DFT results

* KYTe2 (10-17) (R-3m, #166): DFT (r2SCAN) surface energy 0.35 J/m²